Calculated properties

PBEsol gives CoIr2Y2 in Immm (at 15 GPa) (remark: doubtful) a magnetocrystalline anisotropy energy (positive for an easy axis) of 0.202 meV per atom and a magneto-crystalline anisotropy energy (MAE) per volume (positive values favour an easy axis) of 1.887 MJ/m³.

WC predicts that ZnPt6Fe in P4/mmm (remark: doubtful) has a magnetocrystalline anisotropy energy (positive for an easy axis) of 0.028 meV per atom and a magneto-crystalline anisotropy energy (MAE) per volume (positive values favour an easy axis) of 0.308 MJ/m³.

Experimentally, Pt3Fe (chemically disordered, Fm-3m) has a magnetic anisotropy constant of 0.006 MJ/m³ (film, uniaxial Ku, disordered by ion irradiation). LDA predicts that Pt3Fe in I4/mmm (remark: doubtful: the result may have an error that comes from the set-up or the analysis) has a magnetocrystalline anisotropy energy (positive for an easy axis) of -0.243 meV per atom and a magneto-crystalline anisotropy energy (MAE) per volume (positive values favour an easy axis) of -2.782 MJ/m³.

GAM predicts that InCoMn2 in F-43m (remark: doubtful) has a magnetocrystalline anisotropy energy (positive for an easy axis) of 0.000 meV per atom, a magneto-crystalline anisotropy energy (MAE) per volume (positive values favour an easy axis) of 0.000 MJ/m³ and an orbital magnetic moment of the most magnetic element of 0.011 μB.